Simulation summary

Compound & System & Method & Remark & Electron affinity E$_{vac}$ − E$_C$ (bulk E$_C$, avg. of both faces) [eV] \\
\hline
isolated slab with 6 metal-atom layers built from bulk P21/c HfO$_2$ in the (010) orientation & HF uptake: 2 per 26 Å² per face & one-shot HSE06 on r2SCAN+rVV10 orbitals and geometries & not checked against measurements; sensitive to the arrangement of H; the k-mesh can miss a band edge & 2.53 \\